IGZO [#10], vacancy–Al defect pair (V_Zn–Al_Ga), cation-ordered structure, total magnetic moment 1 μB for q = -1 and 0 μB for q = -2 by HSE06 hybrid DFT (remark: one charge is never the lowest (negative U); such values missed their lab check) → relaxation energy in charge state -1, from the equilibrium geometry of charge state -2 0.75 eV, mean number of phonons emitted (Huang–Rhys factor) on relaxing in charge state -1 from the charge -2 geometry 26, ħω_eff, charge state q = -1, along the -1/-2 configuration coordinate 22 meV, relaxation energy in charge state -2, from the equilibrium geometry of charge state -1 1.41 eV, mean number of phonons emitted (Huang–Rhys factor) on relaxing in charge state -2 from the charge -1 geometry 41, ħω_eff, charge state q = -2, along the -1/-2 configuration coordinate 31 meV
the reaction Co(Me-amd)2* → Co(CH3NC(CH2)NCH3)(Me-amd)* + H* on Si-terminated CoSi2(111) precovered with 2.0 Me-amd per nm², 1.49 nm² cell, Me-amd: N,N'-dimethylacetamidinate by harmonic transition-state theory on optB88-vdW//rev-vdW-DF2 (remark: the same calculation in rev-vdW-DF2 missed its lab check on clean surfaces' barriers; the layer rearranges into a higher form than its reference, and a lower one may exist; may be too fast, as any rise to the separated fragments isn't counted) → log10(k_f/s⁻¹) at 200 °C 6.9, log10(k_f/s⁻¹) at 300 °C 8.0, log10(k_f/s⁻¹) at 400 °C 8.7, log₁₀ of the reaction probability per gas-surface collision at 300 °C, without blocking by the layer 0.0
amorphous SiO2 with 4.1 OH per nm², band of the scissor of CH2 bonded to C and N (mixed with the antisymmetric deformation of CH3 bonded to C; antisymmetric deformation of CH3 bonded to N; the lower in wavenumber of 2 such; one mode per cell) at the reacting site before the step O-H* + (O)2Hf(NEtMe)2* → (O)3Hf(NEtMe)* + HNEtMe (earlier: Hf(NEtMe)4 binds at O-H and loses NEtMe as HNEtMe, then the grafted group loses NEtMe as HNEtMe to another O-H), 1.5 nm² cell by r2SCAN+rVV10 (remark: one small patch, and a learned potential made the glass) → share of the assigned vibration in the band 41 %
BPSG dielectric containing three boron and two phosphorus atoms per 14 silicon atoms (represented by Si28B6P4O75), reaction P-O + CH3OH → P-OCH3 + H-O of one molecule with one P-O bond, in the product state for a representative 1.59 Å P–O bond, attacked P coordinated by 4 O, leaving O by 1 P and 1 Si at 129° to the bond by r2SCAN+rVV10 (remark: the glass is a bond-switching model) → P···O separation of the attacked centre and the leaving atom 3.49 Å, P(attacked)–O(molecule) distance 1.57 Å, distance of the transferred hydrogen atom from the molecule's oxygen atom 4.69 Å, distance between the leaving-group oxygen and the transferring hydrogen 0.97 Å
baddeleyite (zirconia), La–C defect pair (La_Zr–C_O), charge -1, at a 4-fold site of O, C1 symmetry, local vibrational mode: the only one, an asymmetric Zr-C-Zr stretch by r2SCAN meta-GGA → mode kinetic energy fraction on the defect C 0.81, kinetic energy distribution (KED) fraction for one zirconium atom 2.10 Å from the defect's carbon 0.02
an As vacancy near the interface of Al2O3 on As-terminated GaAs(001), 3.6 Å into the GaAs from interface 1, the upper As-terminated (001) face of GaAs against Al2O3, at a site bonded to 4 Ga, Fermi level at the VBM of GaAs, against grey As by HSE06 hybrid DFT (remark: one site in one model; the defect moves or rebonds away from this site; not converged with the cell's size; not checked against measurements) → formation energy (q = -2) 4.92 eV, formation energy (q = -3) 5.88 eV
tantalum nitride [#189], Cr interstitial by PBEsol on r2SCAN geometries (remark: not checked against measurements; may not be converged with the cell's size) → heat of solution of Cr from bulk chromium 7.49 eV
bond-breaking attack by two HF on the Si–C bond of the low-k SiOCH model cluster Si(OH)2F–CH3 in water, 3 explicit H2O added, c(etchant) = 1 mol/L, etchant parts already associated, a second alternative to the lowest path, associative by PBE0-D3(BJ)/SMD//B3LYP-D4 (remark: this method missed its lab check) → free energy of activation ΔG_act (25 °C, max. rise from reactants or any prior minimum) 154.5 kJ/mol
monoclinic HfO2 [P21/c], Ca on Hf's site next to Ta on Hf's site, charge 0, spin 1/2, about C1 symmetry, nucleus: Ta with 7 O at 1.87 to 2.24 Å, part of the defect, 3.85 Å from the atom with the most spin by r2SCAN on HSE06 geometries (remark: transition-metal guests' couplings missed their lab check; this charge is never the stable one; the isotropic part lacks core polarization; in a test radical the isotropic part was over 25% off the all-electron value) → ¹⁸¹Ta anisotropic hyperfine parameter b (A∥ = a + 2b) 0.11 MHz
Ti atom inserted into amorphous In2O3, charge state +4, averaged over cells by DD-PBE0 on r2SCAN geometries (remark: not checked against measurements; a learned potential made the glass; may be too low, as a lower state was found; a lower path may be missing) → E_m (10 Å, from lowest-energy site) 2.90 eV
Pca2₁ HfO2 with 6.25% Er on cation sites, compensated by vacancies on 1.56% of O sites, (111) film, +2% biaxial strain, Hf30Er2O63 SQS cell, homogeneous polarization switching via the tetragonal phase by DFT (PBEsol) (remark: not checked against measurements; the tetragonal structure is distorted) → barrier height for polarization switching 42.9 meV per formula unit, energy of the switched state relative to the initial state, with the dopant sites unchanged 11.2 meV per formula unit, ½ΔP on switching, c-axis component 44.6 μC/cm²
gaseous NiH(iPr-amd), name: (N,N'-diisopropylacetamidinato)hydridonickel by r2SCAN-D4//ωB97X-D3(BJ) (remark: the singlet is spin-contaminated, so the true gap may differ much) → electronic energy of the singlet state with respect to the triplet state 0.24 eV
gaseous Ni(CH2CHCH2)(PH2) by ωB97X-D3(BJ) → electric dipole magnitude 3.08 D
O at an interstitial site near the interface between (11-20)-oriented 4H-SiC and its SiO2 overlayer, depth 7.4 Å on the 4H-SiC side of interface 2, 1-C/1-Si bonded at q = 0, 4-fold Si bonded at q = -2 by TASK (remark: one site in one model; the same calculation in HSE06 missed its lab check) → E(0/-2) − E_V in terms of the 4H-SiC valence band edge 2.22 eV
iridium oxide [#136], Pd impurity, rich limits from the elemental reference phases or the onset of spontaneous vacancy formation, neglecting secondary compound phases by PBEsol on r2SCAN geometries (remark: not checked against measurements) → activation energy for interstitial diffusion at equilibrium under Ir-rich conditions, referenced to the most stable site 4.19 eV, activation energy for interstitial diffusion at equilibrium under O-rich conditions, referenced to the most stable site 6.84 eV
the first intermediate in the aqueous cleavage of the Si-O bond of Si(NH2)3-OSiH3 (a cluster model of silicon oxynitride) by HF with HCl, 3 further explicit waters, etchant at 1 mol/L, its parts already together, associative path; at this point: adduct by ωB97M-V/SMD//B3LYP-D4 → Wiberg bond index (WBI) for the Si-O bond to the departing group 0.70, central Si atomic charge (IAO) 1.85 e, IAO-derived partial atomic charge on the O being displaced -1.02 e, Wiberg index of the Si–F bond just formed 0.58
amorphous In2O3 containing an O_i defect, site hosting a peroxide (O–O) dimer at q = 0, O neighbours In at 2.21, 2.42 Å and O neighbours In at 2.25, 2.32, 2.56 Å, n-type limit with E_F at the CBM, O chemical potential from ½O2 by HSE06 hybrid DFT (remark: a learned potential made the glass; not checked against measurements, and a related check on crystals missed; one site in one model) → defect formation energy, q = 0 0.90 eV, defect formation energy, q = -2 -0.77 eV
H3O⁺-assisted hydrolysis of Al(OH)2(H2O)–AsH2 (a cluster mimicking AlAs) at the Al–As bond in water, 3 additional explicit water molecules, 1 M etchant, hydrolysis by ωB97M-V/C-PCM//B3LYP-D4 (remark: this method missed its lab check; the change with temperature is unreliable; the metal has fewer neighbors than in many solids, so may react far more easily than its film; the metal may hold too few waters; ωB97M-V's barriers on metals are below measured ones) → lg(k/s⁻¹) per bond from Eyring theory at 80 °C and c(etchant) = 1 mol/L 5.2, lg(k/s⁻¹) per bond from Eyring theory at 160 °C and c(etchant) = 1 mol/L 5.2
amorphous In-Ga-O with In:Ga = 2:1, In atom (neighbours O at 2.11, 2.15, 2.21, 2.26 and 2.26 Å; H at 1.85 Å; nearest metal Ga at 3.01 Å; 1.85 Å from the defect) at an O vacancy holding one H (charge -1; as H on metal; the missing O was bonded to 2 In and 1 Ga; nearest metals In at 1.9 Å, In at 2.0 Å, Ga at 2.8 Å, In at 3.4 Å and In at 3.4 Å) by LAK ΔSCF on r2SCAN geometries (remark: not checked against measurements; a learned potential made the glass; it may ionize in a larger cell; metals trap two of the electrons, and in HSE06 such forms are almost never as stable as charge +1; includes a lasting rearrangement of the glass; without the cell's charged background, about 0.2 eV higher per unit of positive charge) → E_B(In 3d) − ⟨E_B(In 3d, defect-free film)⟩ -0.28 eV
niobium nitride [#187], In diffusion by exchange with a vacancy, on the N sublattice, in a pair with one N vacancy by r2SCAN meta-GGA (remark: not checked against measurements; activation energies built on it missed their lab check) → migration energy in the (001) plane 3.40 eV, upper limit on the migration energy for diffusion in all three dimensions 4.47 eV, peak energy of the highest impurity–vacancy exchange step, measured from the most strongly bound impurity–vacancy pair 1.95 eV
InGaZnO4 (R3m) with La on 11.1% of the In sites (1.4×10²¹ cm⁻³), crystal with Ga and Zn in separate layers, periodic array of neutral dopants, at the undoped r2SCAN lattice, no spin-orbit coupling by TASK on r2SCAN geometries (remark: not checked against measurements) → zone-folding-corrected conduction-band group velocity relative to the undoped band's, at the Fermi level that one electron per dopant would give 1.01, unfolded conduction-band spectral weight at the Fermi level expected for one electron per dopant 94 %, relative La weight in conduction-band states at the one-electron-per-dopant filling level 0.4 %, projected weight of the undoped conduction band on the atom to be replaced, at the level one electron per dopant would reach 2.8 %
a bilayer of GaSe-type GaInS2 (S-Ga-In-S from the bottom) on HfSe2 sliding from AbC AbbA to AbC BccB stacking, sites lettered from the bottom, anions in capitals, strained to a common lattice by optB86b-vdW (remark: not checked against measurements; sensitive to the choice of valence shells) → interlayer binding energy (in AbC AbbA stacking) 20.83 meV/Å², interlayer sliding barrier for sliding away from AbC AbbA stacking 27.01 meV per unit cell, ΔE/A for sliding out of AbC AbbA stacking 2.246 meV/Å^2, per-cell sliding energy barrier out of AbC BccB stacking 6.74 meV per unit cell, peak interlayer shear stress (out of AbC AbbA stacking) 456 MPa
wurtzite gallium nitride [#186], Pt interstitial, charge +3, spin 1/2, about C1 symmetry, nucleus: Ga with 4 N at 1.93 to 1.98 Å, 4.32 Å from the atom with the most spin by HSE06 hybrid DFT (remark: this charge is never the stable one) → ⁶⁹Ga nuclear quadrupole coupling eQV_zz/h 22.4 MHz, EFG asymmetry (V_xx − V_yy)/V_zz 0.03, ∫(ρ↑ − ρ↓) dV over the atom's Voronoi cell 0.026 electrons, spin-up minus spin-down s occupation in the atom's PAW sphere 0.005 electrons, site-projected net spin of p character (PAW sphere) 0.022 electrons, d-orbital spin population in the atom's PAW sphere 0.004 electrons
dissociation of SiHCl3* into SiHCl2* and Cl* on the Si-terminated NbSi2(10-12) surface precovered with 13.7 Si atoms/nm², supercell area of 1.53 nm² by rev-vdW-DF2 (remark: this method missed its lab check on clean surfaces' barriers; the layer has a lower arrangement that the search missed) → E_a from the adsorbed reactant 0.81 eV, E_TS relative to the gas-phase reactant 0.32 eV
wurtzite aluminum nitride, vacancy–Sc defect pair (V_N–Sc_Al), charge +2, spin 1/2, about Cs symmetry, nucleus: Al with 3 N at 1.82 to 1.84 Å, 3.25 Å from the atom with the most spin, mean of 2 alike by r2SCAN on HSE06 geometries → ²⁷Al nuclear quadrupole coupling constant (NQCC) 22.4 MHz, ∫(ρ↑ − ρ↓) dV over the atom's Voronoi cell 0.207 electrons
ordered Hf0.5Zr0.5O2 [#7], H–Ga defect pair (H_i–Ga_Hf), polar orthorhombic phase, Hf and Zr in alternate (001) planes, charge -1, spin 1/2, about C1 symmetry, nucleus: H with 1 O at 1.02 Å, 1 Ga at 1.90 Å and 1 Hf at 2.56 Å, part of the defect, 1.9 Å from the atom with the most spin by HSE06 hybrid DFT (remark: this charge is never the stable one) → smallest-magnitude principal value of the ¹H hyperfine tensor 11.3 MHz, intermediate-magnitude principal value of the ¹H hyperfine tensor 12.2 MHz, largest-magnitude principal value of the ¹H hyperfine tensor 104 MHz
Fe5/Ti(0001), best structure from the search, no reaction with the substrate by DFT (PBEsol) (remark: the same calculation in r2SCAN+rVV10 missed its lab check; includes a change of the slab's own moment; a larger cell may hold a lower, longer shape; rests on an intact structure that is metastable against reacting with the surface; the program warned about an electronic state; the slab's magnetism may be an artefact; its magnetic state differs between methods) → splitting energy into 3-atom + 2-atom adsorbed clusters 0.46 eV
oxygen interstitial near the heterointerface of an amorphous Al2O3 film on amorphous InGaZn4O7, d = 4.4 Å from interface 1 into a-Al2O3, bonding: 3 Al (q = +2), 4 Al (q = -2) by HSE06 hybrid DFT (remark: one site in one model; the glass itself may hold the carrier; the defect moves or rebonds away from this site; its depth differs with its charge; this method missed its lab check; includes rebonding) → unrelaxed trap level (+1 → 0, initial-state geometry) above the valence band top of amorphous InGaZn4O7 2.54 eV, structural relaxation energy after vertical charging, q = +1 to q = 0 1.77 eV, configuration coordinate displacement ΔQ for the +1/0 transition 16.5 amu^½ Å
4H-silicon carbide [#186], vanadium dopant on a Si site next to a Sc dopant on a Si site, Si_k–Si_k site pair, M(q = +1) = 1 μ_B, M(q = 0) = 0 μ_B, with the q = 0 state metastable by DD-r2SCAN (remark: such values missed their lab check) → relaxation energy in charge state +1, from the equilibrium geometry of charge state 0 0.38 eV, mean number of phonons emitted (Huang–Rhys factor) on relaxing in charge state +1 from the charge 0 geometry 6.5, ħω_eff, charge state q = +1, along the +1/0 configuration coordinate 50 meV, relaxation energy in charge state 0, from the equilibrium geometry of charge state +1 0.47 eV, mean number of phonons emitted (Huang–Rhys factor) on relaxing in charge state 0 from the charge +1 geometry 8.0, ħω_eff, charge state q = 0, along the +1/0 configuration coordinate 53 meV
oxidation of the Si-Si bond of cluster-model SiGe, Si(OH)3-Si(SiH3)(GeH3)2, by peracetic acid (PAA) in water, reactants plus 3 explicit H2O, etchant conc. 1 M, multistep oxidative route by LC-ωPBE-D3(BJ)/SMD//B3LYP-D4 (remark: this method missed its lab check) → free energy of activation ΔG_act (25 °C, max. rise from reactants or any prior minimum) 85.0 kJ/mol, lg(k/s⁻¹) per bond from Eyring theory at 25 °C and c(etchant) = 1 mol/L -2.1
amorphous-phase GeSe2, one CH4 molecule, site of lowest insertion energy in one supercell, nearest atom of the unperturbed glass 1.9 Å from its center, tightest contact H–Se 2.99 Å, thermal motion neglected by r2SCAN+rVV10 (remark: a learned potential made the glass; counted from a lower form of the glass) → harmonic wavenumber ν̃ of the 7th highest guest mode in a rigid glass matrix 1310 cm⁻¹, harmonic wavenumber ν̃ of the 8th highest guest mode in a rigid glass matrix 1300 cm⁻¹, harmonic wavenumber ν̃ of the 9th highest guest mode in a rigid glass matrix 1300 cm⁻¹, harmonic wavenumber ν̃ of the 10th highest guest mode in a rigid glass matrix 250 cm⁻¹, harmonic wavenumber ν̃ of the 11th highest guest mode in a rigid glass matrix 190 cm⁻¹, harmonic wavenumber ν̃ of the 12th highest guest mode in a rigid glass matrix 140 cm⁻¹
a-InGaZnO (In:Ga:Zn = 2:1:3), O atom (bonded to 2 Ga and 1 Zn; to 1 Ga and 2 Zn without the defect; 2.22 Å from the defect) at an O vacancy (charge +2; the missing O was bonded to 2 Ga and 2 Zn; nearest metals Ga at 2.1 Å, Zn at 2.2 Å, Zn at 2.4 Å, Ga at 2.4 Å and Zn at 3.2 Å) by LAK on r2SCAN geometries (remark: such values missed their lab check; a learned potential made the glass) → ¹⁷O QCC (C_Q) 5.00 MHz